Computed values

1. InSnSe2 (No. 107): r2SCAN+rVV10 theoretical Eg^SOC 0.00 eV
2. Sn3Te3Se (No. 11): HSE theoretical Eg^SOC 0.00 eV
3. SrBiAuSe3 (No. 11): HSE theoretical Eg^SOC 0.00 eV
4. Sr8BiSb3I4 (No. 166): r2SCAN+rVV10 theoretical Eg^SOC 1.01 eV
5. La2Pt4CuZn3 (No. 115): r²SCAN theoretical Eg^SOC 0.00 eV
6. BaPtBi (No. 74): r2SCAN+rVV10 theoretical Eg^SOC 0.00 eV
7. Fe2PtGa (F-43m): r²SCAN theoretical Eg^SOC 0.00 eV
8. FePd3Pt2 (No. 65): r²SCAN theoretical Eg^SOC 0.00 eV
9. La5Sn2OSe (P4/mmm): r2SCAN+rVV10 theoretical Eg^SOC 0.00 eV
10. Sc5Rh6Sn (No. 71): r²SCAN theoretical Eg^SOC 0.00 eV
11. TlAgAuS2 (No. 13): HSE theoretical Eg^SOC 0.00 eV
12. La2Pt3Ga6 (P-62m): r²SCAN theoretical Eg^SOC 0.00 eV
13. Sr2Rh4GaSn3 (No. 115): r²SCAN theoretical Eg^SOC 0.00 eV
14. CeIrGe (No. 62): r²SCAN theoretical Eg^SOC 0.00 eV
15. MnPt2Cu5 (No. 55): r²SCAN theoretical Eg^SOC 0.00 eV
16. FrCrVF6 (No. 74): r2SCAN+U theoretical Eg^SOC 0.00 eV